crystal; symmetry; method; result
SnF3; R-3; r2SCAN; volume 17.0 A^3/atom
ordered CaAgSb₀.₅As₀.₅; P3m1, #156; r2SCAN; "crystallographic density D_x 5.80 g/cm3; energy above the lowest-energy combination of other phases 45 meV per atom; E_coh 3.37 eV per atom"